First-principles data

Sn2Li2Se3 [C2/c], temperature: 300; HSE06; highest principal lattice thermal conductivity at room temperature from the Peierls–Boltzmann equation with the HSE06 hybrid functional 1.02 W/m-K; direction-averaged LTC in the isotopically pure limit at room temperature (phonon BTE at the HSE06 level) 0.86 W/m-K; relative contribution of four-phonon processes to the scattering of heat-carrying modes at room temperature, from the Boltzmann transport equation with HSE06 11.7 %; phonon mean free path at 50% cumulative lattice thermal conductivity at room temperature (BTE, HSE06) 16.9 nm; κph(300 K) along a from HSE06 Boltzmann transport calculations 0.70 W/m-K; bb component of the lattice thermal conductivity tensor at room temperature (BTE with HSE06 force constants) 0.84 W/m-K
chalcopyrite MgSiAs2 [I-42d]; HSE06; highest principal lattice thermal conductivity at room temperature from the Peierls–Boltzmann equation with the HSE06 hybrid functional 19.98 W/m-K; ΔκL/κL from natural to isotopically pure composition (HSE06, 300 K) 1.17 %
CdZnSn2As4 [I-4], temperature: 300; HSE06+D3; highest principal lattice thermal conductivity at room temperature from the Peierls–Boltzmann equation with the HSE06 hybrid functional 11.44 W/m-K; direction-averaged LTC in the isotopically pure limit at room temperature (phonon BTE at the HSE06 level) 11.54 W/m-K; relative contribution of four-phonon processes to the scattering of heat-carrying modes at room temperature, from the Boltzmann transport equation with HSE06 16.9 %; phonon mean free path at 50% cumulative lattice thermal conductivity at room temperature (BTE, HSE06) 284.4 nm; κph(300 K) along a from HSE06 Boltzmann transport calculations 11.44 W/m-K; bb component of the lattice thermal conductivity tensor at room temperature (BTE with HSE06 force constants) 11.44 W/m-K
AlY3O6 [Cmc21], temperature: 300; HSE06; highest principal lattice thermal conductivity at room temperature from the Peierls–Boltzmann equation with the HSE06 hybrid functional 5.88 W/m-K; direction-averaged LTC in the isotopically pure limit at room temperature (phonon BTE at the HSE06 level) 4.56 W/m-K; relative contribution of four-phonon processes to the scattering of heat-carrying modes at room temperature, from the Boltzmann transport equation with HSE06 6.9 %; phonon mean free path at 50% cumulative lattice thermal conductivity at room temperature (BTE, HSE06) 35.8 nm; κph(300 K) along a from HSE06 Boltzmann transport calculations 4.58 W/m-K; bb component of the lattice thermal conductivity tensor at room temperature (BTE with HSE06 force constants) 3.22 W/m-K
SnGeSi2 [I-42d]; HSE06; highest principal lattice thermal conductivity at room temperature from the Peierls–Boltzmann equation with the HSE06 hybrid functional 59.10 W/m-K; ΔκL/κL from natural to isotopically pure composition (HSE06, 300 K) 28.1 %
In2Te2Se [Cc], temperature: 300; HSE06; highest principal lattice thermal conductivity at room temperature from the Peierls–Boltzmann equation with the HSE06 hybrid functional 2.30 W/m-K; direction-averaged LTC in the isotopically pure limit at room temperature (phonon BTE at the HSE06 level) 1.84 W/m-K; relative contribution of four-phonon processes to the scattering of heat-carrying modes at room temperature, from the Boltzmann transport equation with HSE06 21.1 %; phonon mean free path at 50% cumulative lattice thermal conductivity at room temperature (BTE, HSE06) 60.9 nm; κph(300 K) along a from HSE06 Boltzmann transport calculations 1.97 W/m-K; bb component of the lattice thermal conductivity tensor at room temperature (BTE with HSE06 force constants) 1.50 W/m-K
Ga2Sr3O6 [I4/mmm]; HSE06; highest principal lattice thermal conductivity at room temperature from the Peierls–Boltzmann equation with the HSE06 hybrid functional 5.62 W/m-K
B1 CaPo; HSE06; highest principal lattice thermal conductivity at room temperature from the Peierls–Boltzmann equation with the HSE06 hybrid functional 7.53 W/m-K
AlHg2AgTe4 [I-42m]; HSE06; highest principal lattice thermal conductivity at room temperature from the Peierls–Boltzmann equation with the HSE06 hybrid functional 1.22 W/m-K
MgTa2O6 [P42/mnm], temperature: 300; HSE06; highest principal lattice thermal conductivity at room temperature from the Peierls–Boltzmann equation with the HSE06 hybrid functional 7.06 W/m-K; direction-averaged LTC in the isotopically pure limit at room temperature (phonon BTE at the HSE06 level) 6.77 W/m-K; relative contribution of four-phonon processes to the scattering of heat-carrying modes at room temperature, from the Boltzmann transport equation with HSE06 12.9 %; phonon mean free path at 50% cumulative lattice thermal conductivity at room temperature (BTE, HSE06) 24.7 nm; κph(300 K) along a from HSE06 Boltzmann transport calculations 7.06 W/m-K; bb component of the lattice thermal conductivity tensor at room temperature (BTE with HSE06 force constants) 7.06 W/m-K
SrTe3O8 [C2/c], temperature: 300; HSE06; highest principal lattice thermal conductivity at room temperature from the Peierls–Boltzmann equation with the HSE06 hybrid functional 6.55 W/m-K; direction-averaged LTC in the isotopically pure limit at room temperature (phonon BTE at the HSE06 level) 4.36 W/m-K; relative contribution of four-phonon processes to the scattering of heat-carrying modes at room temperature, from the Boltzmann transport equation with HSE06 4.4 %; phonon mean free path at 50% cumulative lattice thermal conductivity at room temperature (BTE, HSE06) 39.7 nm; κph(300 K) along a from HSE06 Boltzmann transport calculations 3.50 W/m-K; bb component of the lattice thermal conductivity tensor at room temperature (BTE with HSE06 force constants) 2.91 W/m-K
AlBiO3 [Pcca], temperature: 300; HSE06; highest principal lattice thermal conductivity at room temperature from the Peierls–Boltzmann equation with the HSE06 hybrid functional 6.09 W/m-K; direction-averaged LTC in the isotopically pure limit at room temperature (phonon BTE at the HSE06 level) 4.39 W/m-K; relative contribution of four-phonon processes to the scattering of heat-carrying modes at room temperature, from the Boltzmann transport equation with HSE06 11.2 %; phonon mean free path at 50% cumulative lattice thermal conductivity at room temperature (BTE, HSE06) 16.2 nm; κph(300 K) along a from HSE06 Boltzmann transport calculations 6.09 W/m-K; bb component of the lattice thermal conductivity tensor at room temperature (BTE with HSE06 force constants) 4.35 W/m-K